1. RuB (ruthenium monoboride) (space group #187), indium-on-ruthenium substitution, 1 in 18: PBEsol DOS near E_F (about ±0.4 eV) 0.324 states/eV per atom
2. TaSn₂PtSe₈ (space group #156), gallium-on-tin substitution (site 2 of 2), 25% Ga: r2SCAN+rVV10 DOS near E_F (about ±0.4 eV) 0.323 states/eV per atom
3. In4S2SeTe3 (space group Imm2): HSE06 DOS near E_F (about ±0.4 eV) 0.259 states/eV per atom
4. Zr₃ON (space group #161): SCAN DOS near E_F (about ±0.4 eV) 0.414 states/eV per atom
5. YAgAl (space group #156), copper-on-silver substitution, 1 in 18: r2SCAN DOS near E_F (about ±0.4 eV) 0.511 states/eV per atom
6. Pt₂Cu₁₃ (space group #2): HISS DOS near E_F (about ±0.4 eV) 0.236 states/eV per atom
7. Ta₂Fe₃Co (space group #194): LDA DOS near E_F (about ±0.4 eV) 1.400 states/eV per atom, degree of spin polarisation around E_F -6.98 %, maximum atom-resolved spin moment 1.354 Bohr magnetons
8. Sc₃Ni₄Ge₂Si₂ (space group #71): PBEsol DOS near E_F (about ±0.4 eV) 0.520 states/eV per atom
9. Sr₂MgPd₃Ge₄ (space group #115), neutral germanium vacancy (site 1 of 3), 30-atom cell: PBEsol DOS near E_F (about ±0.4 eV) 0.500 states/eV per atom
10. In₇As₂Sb₅ (space group #12): v2-sregTM DOS near E_F (about ±0.4 eV) 0.523 states/eV per atom
11. Hf2Nb2CN2 (space group Imm2): r2SCAN DOS near E_F (about ±0.4 eV) 0.387 states/eV per atom
12. WNi2 (space group P6/mmm), neutral C interstitial, 36-atom cell: PBEsol (remark: doubtful) DOS near E_F (about ±0.4 eV) 0.696 states/eV per atom
13. L21 ZrCo₂Al, hafnium-on-zirconium substitution, 1 in 8: v2-sregTM DOS near E_F (about ±0.4 eV) 0.404 states/eV per atom, degree of spin polarisation around E_F 82.85 %, net magnetic moment of the simulation cell (spin only) 8.006 Bohr magnetons, maximum atom-resolved spin moment 0.678 Bohr magnetons
14. L12 ZrPt₃ (space group #221): OFR2 DOS near E_F (about ±0.4 eV) 0.314 states/eV per atom
15. Ba2SrMg (space group P4mm): rVV10 DOS near E_F (about ±0.4 eV) 1.373 states/eV per atom
16. Pd₃Al (space group #127): PBEsol DOS near E_F (about ±0.4 eV) 0.604 states/eV per atom